Simulation summary

TiPd2Sn, (110) film, about 9 Å thick, with Pt for the outermost Pd
functional: PBEsol
density of states within about 0.2 eV of the Fermi level: 0.762 states/eV per atom

tetragonal Tb2Ni2Sn [P4/mbm, No. 127]
functional: PBEsol
remark: doubtful
density of states within about 0.2 eV of the Fermi level: 3.438 states/eV per atom

trigonal BaCaZn2Ge2(11-20) surface [P-3m1, No. 164], 8.7 Å thick film
functional: SOGGA
density of states within about 0.2 eV of the Fermi level: 0.173 states/eV per atom

Nb2Ru3In [P4/mmm], (110) surface, 9.0 Å film
functional: WC
density of states within about 0.2 eV of the Fermi level: 0.556 states/eV per atom

trigonal Mg6Pt2Ag(10-10) surface [P-3m1, No. 164], 15.9 Å thick film
functional: HSE06
density of states within about 0.2 eV of the Fermi level: 0.292 states/eV per atom

tetragonal Pt5PdZn4 [P4/mmm, No. 123]
functional: PBEsol
density of states within about 0.2 eV of the Fermi level: 0.428 states/eV per atom
shear modulus (Hill average): 74.39 GPa
Young's modulus (Hill average): 199.7 GPa
elastic constant C11: 349.0 GPa
elastic constant C12: 114.8 GPa
elastic constant C13: 181.2 GPa

trigonal AsTe2(0001) surface [P-3m1, No. 164], 10.9 Å thick film
functional: r2SCAN
density of states within about 0.2 eV of the Fermi level: 1.097 states/eV per atom

orthorhombic NbWMo4 [Cmm2, No. 35]
functional: r²SCAN+SOC
density of states within about 0.2 eV of the Fermi level: 0.472 states/eV per atom

TiPt2Al, (110)-oriented film, approximately 8 Å thick, with Ga on the outermost Al sites
functional: HSE06
density of states within about 0.2 eV of the Fermi level: 0.428 states/eV per atom
spin polarisation near the Fermi level: 1.47 %
largest spin moment on one atom: 1.111 μB

Au4Ag4Sn [I4/mmm]
functional: PBEsol
remark: doubtful
density of states within about 0.2 eV of the Fermi level: 0.247 states/eV per atom

MgHf4Zn [P4/mmm], (101) surface, 12.2 Å film
functional: r2SCAN
density of states within about 0.2 eV of the Fermi level: 0.758 states/eV per atom

Fe8N, (101) film, about 8 Å thick, with Co for the outermost Fe
functional: HSE06
density of states within about 0.2 eV of the Fermi level: 0.258 states/eV per atom
spin polarisation near the Fermi level: -32.07 %
largest spin moment on one atom: 3.226 μB

tetragonal Sc2Ti2Sn2N [I4/mmm, No. 139]
functional: WC
density of states within about 0.2 eV of the Fermi level: 0.748 states/eV per atom

cubic MgRuCoSi [F-43m, No. 216]
functional: vdW-DF-cx
density of states within about 0.2 eV of the Fermi level: 0.582 states/eV per atom
mean Fermi velocity: 4.311 10⁵ m/s

orthorhombic Sr2Ga3(100) surface [Fdd2, No. 43], 7.8 Å thick film
functional: PBEsol
density of states within about 0.2 eV of the Fermi level: 0.635 states/eV per atom

tetragonal YFeGe(100) surface [I4/mmm, No. 139], 8.0 Å thick film
functional: r2SCAN
density of states within about 0.2 eV of the Fermi level: 0.696 states/eV per atom
spin polarisation near the Fermi level: -10.08 %
largest spin moment on one atom: 2.325 μB